{"compound": "Si–O bond-breaking reaction of the SiO₂ model cluster Si(OSiH₃)₂F-OSiH₃ with HF and AcOH in water", "system": "3 extra explicit H2O, [preassociated etchant] = 1 M, associative mechanism", "method": "ωB97M-V/SMD//B3LYP-D4", "remark": "this method missed its lab check", "E_el(reactant complex) − E_el(separated reactants) [kJ mol⁻¹]": -33.0, "electronic energy ΔE of the first TS (formation of the silicon-fluorine bond) with the isolated reactants as zero [kJ mol⁻¹]": -32.7, "electronic energy of intermediate 1 (adduct) referenced to the infinitely separated reactants [kJ mol⁻¹]": -56.0, "electronic energy of TS2 (H transfer) relative to the separated reactants [kJ mol⁻¹]": -30.2, "electronic energy change on forming the second intermediate (an adduct) from the isolated reactants [kJ mol⁻¹]": -33.9, "electronic energy of TS3 (Si-O bond cleavage) relative to the separated reactants [kJ mol⁻¹]": -32.4}
{"compound": "HF-promoted aqueous-phase hydrolysis of the Si-O linkage in the Si(OH)₂F-OSiH₃ cluster representing SiO₂", "system": "1 M etchant, 3 more waters treated explicitly, associative channel", "method": "ωB97M-V/SMD//B3LYP-D4", "remark": "this method missed its lab check", "E_el(reactant complex) − E_el(separated reactants) [kJ mol⁻¹]": -46.6, "electronic energy change from the isolated reactants to the first TS (silicon–oxygen bond formation and hydrogen transfer) [kJ mol⁻¹]": -0.4, "electronic energy of intermediate 1 (adduct) referenced to the infinitely separated reactants [kJ mol⁻¹]": -14.7, "electronic energy of TS2 (H transfer) relative to the separated reactants [kJ mol⁻¹]": -13.6, "electronic energy change on forming the second intermediate (an adduct) from the isolated reactants [kJ mol⁻¹]": -15.5, "electronic energy of TS3 (Si-O bond cleavage) relative to the separated reactants [kJ mol⁻¹]": -10.5}